Calculated properties

compound, symmetry, system, functional, surface energy [J/m2]
MgAl2Te4, I-4, "(100) surface, ending in Te over half a plane of Te and MgAl2", r2SCAN+rVV10, 0.57
tetragonal TaRu(100) surface, -, terminated by half a plane of Ru over Ta, r²SCAN, 2.72
tetragonal Sc2Ir5SiB2(311) surface, P4/mbm, terminated by half a plane of Ir over B, r²SCAN, 2.02
tetragonal Au4Ga3(101) surface, I4/mmm, terminated by half a plane of Ga over Au, r²SCAN, 0.67
monoclinic C8H10K2N2Zn(100) surface, C2/c, terminated by half a plane of K over H, r2SCAN+rVV10, 0.23
trigonal Mn4B2S6O25(0001) surface, P-3, terminated by Mn over 3 O, r2SCAN+U, 0.49
triclinic Sr(AsF6)F(001) surface, P-1, terminated by F over F, r²SCAN, 0.19
rhombohedral ScAl(BO3)2(2-1-16) surface, R-3, "terminated by O over B, O, O, O, ScAl and O", r²SCAN, 1.26
CaNiGa4, Cmcm, "(010) surface, ending in half a plane of Ga over Ga", r²SCAN, 1.02
trigonal Sr3Mn2WO9(10-10) surface, P-3m1, "terminated by half a plane of O over SrMnO, 2 O and SrWO", r²SCAN, 1.23
orthorhombic GaSbO4 (gallium antimonate), Cmmm, "(010) surface, terminated by O over GaSbO2", r²SCAN, 0.63
ScTiRu2, Fm-3m, "(100) surface, ending in half a plane of Ru over ScTi", r²SCAN, 2.53
In2Te, P-3m1, "(0001) surface, ending in In over Te", r2SCAN+rVV10, 0.46
CdSiAsP, I212121, "(001) surface, ending in half a plane of As over CdSi", r²SCAN, 0.90
Bi2Se3, C2/m, "(100) surface, ending in Se over Bi and Se", r2SCAN+rVV10, 0.32
monoclinic silver orthovanadate(11-1) surface, -, terminated by half a plane of Ag over O, r²SCAN, 0.42
monoclinic Rb2LiLa(BO3)2(010) surface, P21/c, terminated by 2 O over B, r²SCAN, 0.99
ZnB4O7, Cmcm, "(100) surface, ending in O over B", r²SCAN, 0.92
HfCoSi, Pnma, "(101) surface, ending in Hf2Si over Co", r²SCAN, 2.18
hexagonal Zr2NiP2(10-14) surface, P63/mmc, terminated by P over Zr, r²SCAN, 1.75
orthorhombic LaMgB3O7(110) surface, Cmme, terminated by half a plane of BO over O, r²SCAN, 1.33
D022 vanadium trialuminide(101) surface, I4/mmm, terminated by half a plane of Al over Al and V, r²SCAN, 2.03
tetragonal Mn4Co5Ga(001) surface, P4/mmm, terminated by half a plane of Ga over Co, r²SCAN, 2.01
stannite-type copper magnesium tin sulfide(102) surface, -, terminated by Cu2MgSnS4 over Cu2MgSnS4, r²SCAN, 0.60